Simulation summary

crystal & system & theory & remark & result \\
\hline
K as an interstitial at the interface of SiO2 on Si(001), graded model & 1.69×10¹⁴ per cm² & DFT (r2SCAN) & a lone dopant may differ; an idealized interface; this method failed its lab check & interface segregation energy E$_{seg}$ with respect to bulk Si -5.68 eV \\
substitutional Co on the Ti site at the C49-TiSi$_{2}$(010)/Si$_{0.5}$Ge$_{0.5}$(001) interface & at a coverage of 0.81 × 10¹⁴ atoms cm⁻² & DFT (r2SCAN) & another sort of site lies lower; an idealized interface; this method failed its lab check & segregation energy referenced to the C49-TiSi$_{2}$ interior (negative favours the interface) -1.56 eV; dopant-induced shift of the electron Schottky barrier 0.02 eV \\
Sb substituting for Si at the Er$_{3}$Si$_{5}$(0001)/Si(111) interface & at a coverage of 1.3 × 10¹⁴ atoms cm⁻² & hybrid DFT (HSE06) & a lone dopant may differ; an idealized interface; the same calculation in r2SCAN failed its lab check & interface segregation energy E$_{seg}$ with respect to bulk Si -0.87 eV; interfacial segregation energy relative to bulk Er$_{3}$Si$_{5}$ 0.46 eV; dopant energy difference (Er$_{3}$Si$_{5}$ interior minus Si interior) -1.33 eV \\
substitutional Sc on the Al or Ga site at the Al$_{0.5}$Ga$_{0.5}$As/GaAs(001) heterointerface & at a coverage of 1.56 × 10¹⁴ atoms cm⁻² & DFT (r2SCAN) & - & interfacial segregation energy relative to bulk GaAs -0.10 eV; interfacial segregation energy relative to bulk Al$_{0.5}$Ga$_{0.5}$As 0.04 eV; dopant energy in bulk Al$_{0.5}$Ga$_{0.5}$As relative to bulk GaAs -0.13 eV; change in band lineup (Al$_{0.5}$Ga$_{0.5}$As minus GaAs) 0.02 eV \\
interstitial Cl at the Mo(110)/4H-SiC(0001) interface & at a coverage of 1.22 × 10¹⁴ atoms cm⁻² & hybrid DFT (HSE06) & another sort of site lies lower; the contact is strongly strained; an idealized interface; the same calculation in r2SCAN failed its lab check on Si and Ge & interface segregation energy E$_{seg}$ with respect to bulk Mo -4.97 eV \\
substitutional Zn on the Al or Ga site at the AlAs/GaAs(001) heterointerface & at a coverage of 1.56 × 10¹⁴ atoms cm⁻² & DFT (r2SCAN) & - & interfacial segregation energy relative to bulk GaAs 0.05 eV; interfacial segregation energy relative to bulk AlAs -0.23 eV; dopant energy in bulk AlAs relative to bulk GaAs 0.28 eV \\
Al(001) contact on Ge(001) with interfacial Ge replaced by Sb & at a coverage of 1.55 × 10¹⁴ atoms cm⁻² & hybrid DFT (HSE06) & the reference site may not be converged; an idealized interface; the same calculation in r2SCAN failed its lab check & interface segregation energy E$_{seg}$ with respect to bulk Ge -0.94 eV \\
O_i at the CoSi$_{2}$(001)/Si$_{0.5}$Ge$_{0.5}$(001) interface & at a coverage of 1.62 × 10¹⁴ atoms cm⁻² & hybrid DFT (HSE06) & the contact is strongly strained; an idealized interface; the same calculation in r2SCAN failed its lab check & interfacial segregation energy relative to bulk Si$_{0.5}$Ge$_{0.5}$ -0.11 eV; interfacial segregation energy relative to bulk CoSi$_{2}$ -1.15 eV; dopant energy in bulk CoSi$_{2}$ relative to bulk Si$_{0.5}$Ge$_{0.5}$ 1.04 eV \\
As substituting for Si at the Ti$_{5}$Si$_{3}$(10-11)/Si(001) interface & at a coverage of 1.69 × 10¹⁴ atoms cm⁻² & DFT (r2SCAN) & another sort of site lies lower; the contact is strongly strained; an idealized interface; this method failed its lab check & interface segregation energy E$_{seg}$ with respect to bulk Si -1.12 eV; interfacial segregation energy relative to bulk Ti$_{5}$Si$_{3}$ 0.03 eV; dopant energy difference (Ti$_{5}$Si$_{3}$ interior minus Si interior) -1.15 eV \\
chlorine on an interstitial interface site of a NiSi(001) film on Si(001) & at a coverage of 0.56 × 10¹⁴ atoms cm⁻² & DFT (r2SCAN) & another sort of site lies lower; the contact is strongly strained; an idealized interface; this method failed its lab check & interface segregation energy E$_{seg}$ with respect to bulk Si -2.72 eV; interfacial segregation energy relative to bulk NiSi -4.87 eV \\
Se in place of As at the interface of Au(001) on GaAs(001) & 1.56×10¹⁴ per cm² & hybrid DFT (HSE06) & the reference site may not be converged; a lone dopant may differ; an idealized interface; the same calculation in r2SCAN failed its lab check on Si and Ge & interfacial segregation energy relative to bulk GaAs -1.01 eV \\
H as an interstitial at the interface of Pd(001) on GaN(0001) & 1.42×10¹⁴ per cm² & hybrid DFT (HSE06) & the reference site may not be converged; a lone dopant may differ; an idealized interface; the same calculation in r2SCAN failed its lab check on Si and Ge & interfacial segregation energy relative to bulk GaN -2.64 eV; interface segregation energy E$_{seg}$ with respect to bulk Pd -0.09 eV; dopant energy in bulk Pd relative to bulk GaN -2.55 eV \\
CoSi$_{2}$(111)/Si(111) interface (type B) with interstitial O & at a coverage of 1.95 × 10¹⁴ atoms cm⁻² & hybrid DFT (HSE06) & the contact is strongly strained; an idealized interface; the same calculation in r2SCAN failed its lab check & interface segregation energy E$_{seg}$ with respect to bulk Si 0.02 eV; interfacial segregation energy relative to bulk CoSi$_{2}$ -0.97 eV; dopant energy difference (CoSi$_{2}$ interior minus Si interior) 0.99 eV \\
Si/Si$_{0.75}$Ge$_{0.25}$(001) heterojunction with Cu incorporated interstitially at the interface & at a coverage of 1.66 × 10¹⁴ atoms cm⁻² & DFT (r2SCAN) & the alloy is an ordered stand-in & interfacial segregation energy relative to bulk Si$_{0.75}$Ge$_{0.25}$ -0.09 eV; interface segregation energy E$_{seg}$ with respect to bulk Si -0.02 eV; dopant energy in bulk Si relative to bulk Si$_{0.75}$Ge$_{0.25}$ -0.07 eV \\
In in place of Ge or Si at the interface of PtSi(110) on Si0.5Ge0.5(111) & 1.25×10¹⁴ per cm² & hybrid DFT (HSE06) & an idealized interface; the same calculation in r2SCAN failed its lab check & interfacial segregation energy relative to bulk Si$_{0.5}$Ge$_{0.5}$ -1.25 eV; interfacial segregation energy relative to bulk PtSi -0.24 eV; dopant energy in bulk PtSi relative to bulk Si$_{0.5}$Ge$_{0.5}$ -1.01 eV \\
Cl as an interstitial at the interface of NiGe(101) on Ge(111) & 1.79×10¹⁴ per cm² & hybrid DFT (HSE06) & another sort of site lies lower; a lone dopant may differ; an idealized interface; the same calculation in r2SCAN failed its lab check & interface segregation energy E$_{seg}$ with respect to bulk Ge -2.53 eV; interfacial segregation energy relative to bulk NiGe -3.80 eV; dopant energy difference (NiGe interior minus Ge interior) 1.26 eV \\
B_Si at the Ti(0001)/4H-SiC(0001) interface & at a coverage of 3.05 × 10¹⁴ atoms cm⁻² & hybrid DFT (HSE06) & the reference site may not be converged; a lone dopant may differ; an idealized interface; the same calculation in r2SCAN failed its lab check on Si and Ge & segregation energy E$_{seg}$ referenced to 4H-SiC bulk (negative = favors interface) -2.33 eV \\
interfacial Mn impurity occupying the Al, Ga or In site in the In$_{0.5}$Al$_{0.5}$As-on-In$_{0.5}$Ga$_{0.5}$As(001) heterostructure & at a coverage of 1.44 × 10¹⁴ atoms cm⁻² & DFT (r2SCAN) & - & interfacial segregation energy relative to bulk In$_{0.5}$Ga$_{0.5}$As 0.02 eV; interfacial segregation energy relative to bulk In$_{0.5}$Al$_{0.5}$As -0.10 eV; dopant energy in bulk In$_{0.5}$Al$_{0.5}$As relative to bulk In$_{0.5}$Ga$_{0.5}$As 0.12 eV \\
interstitial F at the SiO$_{2}$/Si(110) interface, graded model & at a coverage of 1.59 × 10¹⁴ atoms cm⁻² & DFT (r2SCAN) & another sort of site lies lower; a nearly equal site gives another shift; an idealized interface; this method failed its lab check & interface segregation energy E$_{seg}$ with respect to bulk Si -1.70 eV; upward shift of the SiO$_{2}$ band edges relative to silicon caused by the dopant 0.23 eV \\
substitutional As on the Ge or Si site at the SiO$_{2}$/Si$_{0.75}$Ge$_{0.25}$(001) heterointerface & at a coverage of 1.66 × 10¹⁴ atoms cm⁻² & DFT (r2SCAN) & a nearly equal site gives another shift; an idealized interface; this method failed its lab check & interfacial segregation energy relative to bulk Si$_{0.75}$Ge$_{0.25}$ 0.09 eV \\
GaAs on Ge(001) with Te incorporated on Ge sites at the interface & at a coverage of 1.55 × 10¹⁴ atoms cm⁻² & DFT (r2SCAN) & - & interface segregation energy E$_{seg}$ with respect to bulk Ge -0.19 eV \\
Ge in place of Si at the interface of Ti5Si3(0001) on Si(111) & 0.65×10¹⁴ per cm² & DFT (r2SCAN) & another sort of site lies lower; the contact is strongly strained; an idealized interface; this method failed its lab check & interface segregation energy E$_{seg}$ with respect to bulk Si -0.10 eV; interfacial segregation energy relative to bulk Ti$_{5}$Si$_{3}$ -0.13 eV \\
NiSi(100)/Si(111), H interstitial at the interface & at a coverage of 1.3 × 10¹⁴ atoms cm⁻² & DFT (r2SCAN) & the contact is strongly strained; an idealized interface; this method failed its lab check & interface segregation energy E$_{seg}$ with respect to bulk Si -1.26 eV; interfacial segregation energy relative to bulk NiSi -0.54 eV; dopant energy difference (NiSi interior minus Si interior) -0.72 eV \\
oxygen on an interstitial interface site of a NiSi$_{2}$(001) film on Si(001) & at a coverage of 1.69 × 10¹⁴ atoms cm⁻² & hybrid DFT (HSE06) & a lone dopant may differ; an idealized interface; the same calculation in r2SCAN failed its lab check & interface segregation energy E$_{seg}$ with respect to bulk Si -0.15 eV; interfacial segregation energy relative to bulk NiSi$_{2}$ -1.58 eV; dopant energy difference (NiSi$_{2}$ interior minus Si interior) 1.43 eV; dopant-induced shift of the electron Schottky barrier 0.04 eV \\
N in place of Ge at the interface of GaAs on Ge(110) & 1.46×10¹⁴ per cm² & DFT (r2SCAN) & - & interface segregation energy E$_{seg}$ with respect to bulk Ge -0.32 eV \\
Hf_Si substitutional defect at the Si(001)-SiO$_{2}$ interface, graded-interface model & at a coverage of 1.69 × 10¹⁴ atoms cm⁻² & DFT (r2SCAN) & a nearly equal site gives another shift; an idealized interface; this method failed its lab check & interface segregation energy E$_{seg}$ with respect to bulk Si -3.68 eV; upward shift of the SiO$_{2}$ band edges relative to silicon caused by the dopant 0.38 eV \\
Al in place of Si at the interface of Pt2Si(001) on Si(001) & 1.69×10¹⁴ per cm² & hybrid DFT (HSE06) & the contact is strongly strained; an idealized interface; the same calculation in r2SCAN failed its lab check & interface segregation energy E$_{seg}$ with respect to bulk Si -1.48 eV; interfacial segregation energy relative to bulk Pt$_{2}$Si 0.01 eV; dopant energy difference (Pt$_{2}$Si interior minus Si interior) -1.49 eV \\
N substituting for Si at the TiSi(010)/Si(110) interface & at a coverage of 1.59 × 10¹⁴ atoms cm⁻² & hybrid DFT (HSE06) & another sort of site lies lower; a nearly equal site gives another shift; the contact is strongly strained; an idealized interface; the same calculation in r2SCAN failed its lab check & interface segregation energy E$_{seg}$ with respect to bulk Si -2.45 eV; interfacial segregation energy relative to bulk TiSi -1.90 eV; dopant energy difference (TiSi interior minus Si interior) -0.55 eV \\
H as an interstitial at the interface of CoSi2(111) on Si(111), type A & 1.95×10¹⁴ per cm² & hybrid DFT (HSE06) & the contact is strongly strained; an idealized interface; the same calculation in r2SCAN failed its lab check & interface segregation energy E$_{seg}$ with respect to bulk Si -1.02 eV; interfacial segregation energy relative to bulk CoSi$_{2}$ 0.02 eV; dopant energy difference (CoSi$_{2}$ interior minus Si interior) -1.04 eV \\
W_Ti at the C54-TiSi$_{2}$(111)/Si(001) interface & at a coverage of 0.56 × 10¹⁴ atoms cm⁻² & DFT (r2SCAN) & an idealized interface; this method failed its lab check & interface segregation energy relative to bulk C54-TiSi$_{2}$ -0.03 eV; dopant-induced shift of the electron Schottky barrier -0.01 eV \\
Zr substituting for Mo at the Mo(110)/4H-SiC(0001) interface & at a coverage of 1.22 × 10¹⁴ atoms cm⁻² & DFT (r2SCAN) & the contact is strongly strained; an idealized interface; this method failed its lab check on Si and Ge & interface segregation energy E$_{seg}$ with respect to bulk Mo -1.08 eV \\
H as an interstitial at the interface of Ti5Si3(0001) on Si0.5Ge0.5(111) & 1.88×10¹⁴ per cm² & hybrid DFT (HSE06) & the contact is strongly strained; an idealized interface; the same calculation in r2SCAN failed its lab check & interfacial segregation energy relative to bulk Si$_{0.5}$Ge$_{0.5}$ -1.63 eV; interfacial segregation energy relative to bulk Ti$_{5}$Si$_{3}$ 0.72 eV; dopant energy in bulk Ti$_{5}$Si$_{3}$ relative to bulk Si$_{0.5}$Ge$_{0.5}$ -2.35 eV \\